formula, symmetry, theory, electronic contribution to the dielectric constant from r2SCAN
KVCl6, "C2/c, #15", r2SCAN meta-GGA, 5.88